Y diffusion along the Rh(111)/O-terminated α-quartz SiO2(0001) coincidence interface, matched at 13:4 surface cells, rotated by 13.9°, SiO2 strained by -1.5% and -1.5%; r2SCAN meta-GGA (remark: this method missed its lab check; an idealized interface; metastable, as the host can rebuild around the defect; the defect probably lies lower away from the interface); relative energy of the Y interstitial or interstitialcy, referenced to the most stable Y state there 0.89 eV